Computed values

compound	case	theory	remark	result
elementary step N2O* ⟶ N2* + O* on an Ir(111) surface precovered with hexafluoroacetylacetonate at 1.9 nm⁻²	1.61 nm² cell, hfac: hexafluoroacetylacetonate	r2SCAN+rVV10//rev-vdW-DF2	the same calculation in rev-vdW-DF2 missed its lab check on clean surfaces' barriers	activation barrier from the adsorbed reactant 0.17 eV; reverse activation barrier from the separately adsorbed products 2.39 eV; energy of the transition state relative to the gas-phase reactant -0.56 eV
dissociation of adsorbed MoO2I2 into adsorbed MoOI2 and O on CO-precovered Mo(321) (7.2 CO per nm²)	periodic surface cell of 1.11 square nanometres	RPBE//rev-vdW-DF2	the layer rearranges into a higher form than its reference, and a lower one may exist; it may split as it lands; the saddle has no imaginary mode on a rigid slab; the surface itself rearranges	activation barrier from the adsorbed reactant 0.36 eV
decomposition Al(CH3)3* → Al(CH3)2* + CH3* on θ-CuAl2(101) with Al/Cu termination	-	r2SCAN+rVV10//rev-vdW-DF2	the same calculation in rev-vdW-DF2 missed its lab check; it probably has a faster way to split	activation barrier from the adsorbed reactant 0.01 eV; energy of the transition state relative to the gas-phase reactant -1.07 eV
reaction Me-amd* → CH3CNCH3* + CH3N* on Sc/Si-terminated ScSi(010) (axes c < a < b)	Me-amd: N,N'-dimethylacetamidinate	optB88-vdW//rev-vdW-DF2	the same calculation in rev-vdW-DF2 missed its lab check; the surface itself rearranges; the barrier may be too low, as DFT didn't follow the whole path	activation barrier from the adsorbed reactant 1.56 eV
reaction Rh(hfac)(CO)2* → Rh(CF3C(O)CC(CF3)O)(CO)2* + H* on Rh(211) precovered with 5.6 CH3 per nm²	1.78 nm² cell, hfac: hexafluoroacetylacetonate	r2SCAN+rVV10//rev-vdW-DF2	the same calculation in rev-vdW-DF2 missed its lab check on clean surfaces' barriers; the slab's lower magnetic state isn't used	activation barrier from the adsorbed reactant 0.88 eV; energy of the transition state relative to the gas-phase reactant -1.78 eV; energy of the transition state less that on the clean surface, both relative to the gas 1.63 eV
the reaction RuCl2(CO)3* → RuCl(CO)3* + Cl* on Ru(0001) precovered with 7.9 CO per nm²	1.02 nm² cell	rev-vdW-DF2	this method missed its lab check on clean surfaces' barriers	activation barrier from the adsorbed reactant 0.25 eV; energy of the transition state relative to the gas-phase reactant -2.42 eV; energy of the transition state less that on the clean surface, both relative to the gas 2.38 eV
reaction Al(CH3)2Cl* → Al(CH3)Cl* + CH3* on Al-terminated RuAl(100) precovered with 2.5 acac per nm²	1.61 nm² cell, acac: acetylacetonate	RPBE//rev-vdW-DF2	the saddle has no imaginary mode on a rigid slab	activation barrier from the adsorbed reactant 1.18 eV
SiI3CH2CHCH2* → CH2CHCH2* + SiI3* on the Ni/Si-terminated NiSi(010) surface (b < a < c)	-	RPBE//rev-vdW-DF2	only an estimate, as no saddle converged	activation barrier from the adsorbed reactant 0.91 eV; energy of the transition state relative to the gas-phase reactant 0.37 eV
Si2Cl6* splitting into 2 SiCl3* on Si-terminated NbSi2(10-12) precovered with 7.8 Cl per nm²	periodic surface cell of 1.53 square nanometres	rev-vdW-DF2	this method missed its lab check on clean surfaces' barriers; the surface itself rearranges; the layer rearranges into a lower form than its reference; counts from the reactant's rearranged layer; the top may be too high, as its layer is in a higher form than the reactant's; only an estimate, as no saddle converged	activation barrier from the adsorbed reactant 4.23 eV
reaction SiHCl3* → SiHCl2* + Cl* on Si-terminated CoSi2(111) precovered with 3.6 CO per nm²	periodic surface cell of 1.12 square nanometres	optB88-vdW//rev-vdW-DF2	the same calculation in rev-vdW-DF2 missed its lab check on clean surfaces' barriers	activation barrier from the adsorbed reactant 1.31 eV; reverse activation barrier from the separately adsorbed products 1.62 eV; energy of the transition state relative to the gas-phase reactant 0.69 eV; energy of the transition state less that on the clean surface, both relative to the gas 0.08 eV
reaction NiCp(NO)* → Ni(NO)* + (Cp)* on Ni-terminated δ-Ni2Si(100) (axes b < a < c) precovered with 3.8 Cl per nm²	periodic surface cell of 1.05 square nanometres	RPBE//rev-vdW-DF2	the layer rearranges into a higher form than its reference, and a lower one may exist; an adsorbate's ring lies on the surface, and has nearly left its metal; the barrier may be too high, as the path starts above the reactants' lowest state	activation barrier from the adsorbed reactant 1.03 eV
the reaction Si3H8* → SiH3SiHSiH3* + H* on Si-terminated C54-TiSi2(111) precovered with 5.9 I per nm²	1.36 nm² cell	r2SCAN+rVV10//rev-vdW-DF2	the same calculation in rev-vdW-DF2 missed its lab check on clean surfaces' barriers; it may split as it lands; the layer has a lower arrangement that the search missed	activation barrier from the adsorbed reactant 1.25 eV
the reaction H2O* → OH* + H* on Si-terminated MnP-type RhSi(011) (axes b < a < c) precovered with 12.6 Si per nm²	1.58 nm² cell	r2SCAN+rVV10//rev-vdW-DF2	the same calculation in rev-vdW-DF2 missed its lab check on clean surfaces' barriers; the surface itself rearranges; the layer rearranges into a higher form than its reference, and a lower one may exist; the search may have missed a lower arrangement of the layer	activation barrier from the adsorbed reactant 0.17 eV; reverse activation barrier from the separately adsorbed products 1.35 eV; energy of the transition state relative to the gas-phase reactant -0.44 eV; energy of the transition state less that on the clean surface, both relative to the gas 0.02 eV
the reaction Hf(N(CH3)2)(NH2)(Cp)* → Hf(N(CH3)2)Cp(NH)* + H* on Hf/N-terminated HfN(100)	-	r2SCAN+rVV10//rev-vdW-DF2	the same calculation in rev-vdW-DF2 missed its lab check; the barrier may be too low, as DFT didn't follow the whole path	activation barrier from the adsorbed reactant 0.81 eV
the reaction MoP(PF3)* → Mo(PF3)* + P* on Mo/N-terminated β-Mo2N(001)	-	rev-vdW-DF2	this method missed its lab check; the saddle has no imaginary mode on a rigid slab; the barrier may be too low, as DFT didn't follow the whole path	activation barrier from the adsorbed reactant 0.92 eV
SiH2I–I bond-breaking step SiH2I2* → SiH2I* + I* on Si-terminated t-MoSi2(112) with 4.0 N(CH3)2 nm⁻² preadsorbed	periodic surface cell of 1.24 square nanometres	r2SCAN+rVV10//rev-vdW-DF2	the same calculation in rev-vdW-DF2 missed its lab check on clean surfaces' barriers; the barrier may be too high, as the path starts above the reactants' lowest state; the surface itself rearranges; the layer rearranges into a higher form than its reference, and a lower one may exist; DFT didn't follow the whole path	activation barrier from the adsorbed reactant 1.46 eV; reverse activation barrier from the separately adsorbed products 2.34 eV; energy of the transition state relative to the gas-phase reactant 1.02 eV; energy of the transition state less that on the clean surface, both relative to the gas 1.45 eV
the reaction CHNH* → HCN* + H* on Al-terminated D023-ZrAl3(110)	-	r2SCAN+rVV10//rev-vdW-DF2	the same calculation in rev-vdW-DF2 missed its lab check	activation barrier from the adsorbed reactant 1.34 eV
surface Rh(CH2CHCH2)(CO) splitting into Rh(CO) and CH2CHCH2, all adsorbed, on Al/Rh-terminated RhAl(110) precovered with 4.9 AlCl per nm²	periodic surface cell of 1.01 square nanometres	rev-vdW-DF2	this method missed its lab check on clean surfaces' barriers; an adsorbed state may be short-lived	activation barrier from the adsorbed reactant 0.54 eV